Calculations on Cl substituting for Si at the (011) twin boundary in MnP-type NiSi (one solute atom per 0.66 nm²) with PBEsol (remark: not checked against measurements) yield a segregation energy from a substitutional site in bulk NiSi (negative if bound) (most stable site) of -0.35 eV.